BaIrP in P213, dilute Nb solute by r2SCAN (remark: it replaces P; with a chemical potential of -2.54 eV for the replaced atom) => heat of solution from its element 1.07 eV
alpha-quartz-type GaAsO4 in P3121, Mo on As's site by r2SCAN with HSE06 band edges (remark: further charges may be stable) => emission width at 300 K (hole capture at charge -1) 0.85 eV
LaxBi1−xVO4 (x = 0.625) in I41/amd, disordered solid solution by HSE06 => calculated band gap 4.41 eV
hexagonal BaTiO3 in P63/mmc, oxygen-site chlorine, site multiplicity 6, Wyckoff letter h, frac. coords 0.52 0.04 0.25 by r2SCAN with HSE06 band edges (remark: further charges may be stable; The perfect crystal gains by a distortion that a defect or a carrier set off in another calculation, so it is probably unstable at 0 K, and these numbers are for the undistorted form) => unpaired electrons (charge +1) 0.00, unpaired electrons (charge 0) 1
orthorhombic Co2B(010) surface in Fddd, Co termination above Co2B2 by r2SCAN => work function 4.49 eV
V7S12 in C2/m by r2SCAN+rVV10 => exfoliation energy 26.2 meV/Å², exfoliation energy 37 meV/atom, exfoliation energy from a better stacking 27.6 meV/Å², layer states at Fermi level 0.36 per eV per atom, layer work function 6.16 eV
NbNi4P16 in C2/c, Nb and Ni on each other's sites, charge: 0 by r2SCAN => energy to exchange two nearby atoms 3.74 eV
triclinic Cu4P3Se4(100) surface in P-1, Cu termination above P, from the bulk band edges by HSE06 => electron affinity 4.01 eV
rhombohedral La2ZnSnO6(11-20) surface in R-3, 2 O termination above O, from the bulk band edges by r2SCAN => electron affinity 2.35 eV
orthorhombic In4AsP3 in Amm2, interstitial hydrogen atom, growth conditions giving the lowest defect formation energy by r2SCAN+rVV10 with HSE06 band edges (remark: further charges may be stable) => formation energy with Fermi level at valence band top (charge +1) 0.97 eV, formation energy with Fermi level at valence band top (charge -1) 3.13 eV
cubic NbCoRuZn(100) surface in F-43m, a half layer of CoRu termination above NbZn by r2SCAN => work function 4.00 eV
RTP (RbTiO(PO4)), rubidium-site barium, at (0.12, 0.78, 0.25), Wyckoff 4a by r2SCAN with HSE06 band edges (remark: further charges may be stable) => emission width at 300 K (hole capture at charge 0) 0.73 eV
PbB4O7 in Pmn21, Nd on Pb's site, in the growth that favours it most by r2SCAN with HSE06 band edges (remark: further charges may be stable) => formation energy with Fermi level in mid gap -0.23 eV
monoclinic ZrO2 in P21/c, zirconium-site silicon paired with zirconium-site strontium by HSE06 (remark: shallow levels aren't counted) => lowest stable charge -2 e
tetragonal Zn2SiO4(101) surface in I-42d, a half layer of Zn termination above Zn and O by r2SCAN => surface energy 1.15 J/m2
orthorhombic Be2PN3(110) surface in Cmc21, BePN2 termination above BeN by r2SCAN => surface energy 2.28 J/m2
orthorhombic perovskite SrPbO3(001) surface, 2 O termination above O by r2SCAN => surface energy 1.02 J/m2
CrAs in P63/mmc, (0001) surface, ending in half a plane of As over Cr by r2SCAN => work function 5.10 eV
monoclinic In7GaO12 in C2/c, interstitial hydrogen atom by DD-RSH-CAM => transition level above valence band (+1/0) 3.73 eV, transition level below conduction band (+1/0) 0.02 eV
La2Ti2O7 in P21, F on O's site, site 2a at 0.4 0.76 0.06 by HSE06 (remark: further charges may be stable) => zero phonon line (hole capture at charge 0) 4.01 eV, relaxation energy (hole capture at charge 0) 1.02 eV, mean phonon energy (hole capture at charge 0) 80 meV, lower bound on the Huang Rhys factor (hole capture at charge 0) 12.8, classical barrier to nonradiative capture (hole capture at charge 0) 2.18 eV, emission peak if radiative (hole capture at charge 0) 2.99 eV
powellite (CaMoO4), molybdenum-on-calcium antisite by r2SCAN with HSE06 band edges (remark: further charges may be stable) => unpaired electrons (charge +4) 0.00, unpaired electrons (charge +3) 1, unpaired electrons (charge +2) 2, unpaired electrons (charge +1) 3, unpaired electrons (charge 0) 4, unpaired electrons (charge -1) 5
CrGeTe3 in R-3, neutral Cr vacancy, Cr-rich by r2SCAN+rVV10 (remark: ends as Te on Cr's site beside a vacancy of Te) => formation energy 3.10 eV
YCrxMn1−xO3 (x = 0.5) in Pnma, disordered solid solution by HSE06 => calculated band gap 1.88 eV
BaHf2O5 in C2/m, interstitial H, in the growth that favours it most by r2SCAN with HSE06 band edges => formation energy with Fermi level at valence band top (charge +1) -2.10 eV, formation energy with Fermi level at valence band top (charge -1) 5.49 eV